DFT results

tetrafluorosilane in C2/c, no. 15 / HSE06+D3 / ρ_calc 2.285 g/cm³ / average nearest-neighbour interatomic distance 1.564 Å / interaxial angle β in the conventional cell 117.0 degrees / mean bond length between the Si site and its 4 nearest neighbours 1.564 Å; vs experiment: SiF4 (phase not stated): density 2.133 g/cm³ (90 K)
TaW4Co4 in I4/mmm, no. 139 / r²SCAN / ρ_calc 15.71 g/cm³ / average nearest-neighbour interatomic distance 2.568 Å / lattice constant a 8.364 Å / lattice parameter c 3.481 Å / mean bond length between the Co site and its 8 nearest neighbours 2.592 Å
Ba3HfGeO7 in I4mm, no. 107 / r²SCAN / ρ_calc 7.255 g/cm³ / average nearest-neighbour interatomic distance 2.173 Å / lattice constant a 4.096 Å / lattice parameter c 21.15 Å / average first-shell bond length around the Ba site 2.848 Å
Cu3InS6 in Cmmm, no. 65 / GGA-PBEsol / ρ_calc 4.649 g/cm³ / average nearest-neighbour interatomic distance 2.320 Å / lattice constant a 8.955 Å / b 10.61 Å / lattice parameter c 3.742 Å / average first-shell bond length around the S site 2.342 Å